DFT results

tetragonal CrFeTeO6(101) surface [P-421m, #113] / r2SCAN / surface energy: 1.44 J/m^2
monoclinic V2CuTe4(10-2) surface [Pm, #6] / r2SCAN / surface energy: 0.38 J/m^2
Pr3Hg8 [R-3m], (0001) surface / r2SCAN / surface energy: 0.71 J/m^2
rhombohedral ordered Sr0.75Ca0.25Si2(10-14) surface [R32, #155] / r2SCAN / surface energy: 0.81 J/m^2
tetragonal Nb5SiB2(310) surface [I4/mcm, #140] / r2SCAN / surface energy: 2.98 J/m^2
Ti5Si2C3 MAX phase(01-15) surface / r2SCAN / surface energy: 2.25 J/m^2
rhombohedral TlZr4C3(01-18) surface [R-3m, #166] / r2SCAN / surface energy: 1.60 J/m^2
rhombohedral BiSn2Ga(10-11) surface [R3m, #160] / r2SCAN / surface energy: 0.65 J/m^2
CaAuGa [Pnma], (210) surface / r2SCAN / surface energy: 0.92 J/m^2
monoclinic NiMnSi2(210) surface [P21, #4] / r2SCAN / surface energy: 1.73 J/m^2
orthorhombic AlTl3Cl6(100) surface [Cmc21, #36] / r²SCAN+rVV10 (remark: perhaps lowered by a distortion) / surface energy: 0.14 J/m^2
monoclinic Ga2Sr3P4(001) surface [C2/c, #15] / r²SCAN+U / surface energy: 0.67 J/m^2
NaCuTe [P4/nmm], (001) surface / r²SCAN+rVV10 / surface energy: 0.30 J/m^2
orthorhombic Zn3PtSr2(102) surface [Fmmm, #69] / r2SCAN / surface energy: 0.70 J/m^2
hexagonal AlCu2(10-12) surface [P63/mmc, #194] / r2SCAN / surface energy: 1.47 J/m^2
trigonal Sn3Ca9O2(10-10) surface [P-3m1, #164] / r2SCAN / surface energy: 0.85 J/m^2
orthorhombic ZrPbO4(111) surface [P21212, #18] / r2SCAN / surface energy: 1.17 J/m^2
rhombohedral ZrLi2TeO6(01-15) surface [R3, #146] / r2SCAN (remark: may be polar) / surface energy: 1.56 J/m^2
orthorhombic TcMg3N4(001) surface [Pmn21, #31] / r2SCAN / surface energy: 1.23 J/m^2
tetragonal Sn3AgK(112) surface [I4mm, #107] / r2SCAN / surface energy: 0.40 J/m^2
ZnGeAsP [I212121], (100) surface / r2SCAN / surface energy: 0.87 J/m^2
rhombohedral Tl3AsSe3(11-20) surface [R3m, #160] / r²SCAN+rVV10 / surface energy: 0.38 J/m^2
orthorhombic BeZnO2(100) surface [Pna21, #33] / r²SCAN+rVV10 / surface energy: 1.42 J/m^2
orthorhombic In3NiCa(212) surface [Pnma, #62], non-spin-polarized / r2SCAN / surface energy: 0.82 J/m^2
orthorhombic ZnNi2Sc2(013) surface [Immm, #71], non-spin-polarized / r2SCAN / surface energy: 1.59 J/m^2
trigonal Nb4Ba5O15(0001) surface [P-3m1, #164] / r2SCAN / surface energy: 0.66 J/m^2
orthorhombic InZnAgTe3(011) surface [C2221, #20] / r²SCAN+rVV10 / surface energy: 0.40 J/m^2
ScHf3Co8 [R3m], (11-26) surface / r2SCAN / surface energy: 2.42 J/m^2
monoclinic SrFe2Se4O12(21-1) surface [P2/m, #10] / r²SCAN+U (remark: may be polar) / surface energy: 0.55 J/m^2
Ni7PtSi8 [P-1], (11-2) surface, no spin / r2SCAN / surface energy: 1.77 J/m^2
tetragonal ZnPd6Zr(110) surface [P4/mmm, #123] / r2SCAN / surface energy: 1.78 J/m^2
monoclinic Sc5O2(510) surface [C2/c, #15] / r2SCAN / surface energy: 1.16 J/m^2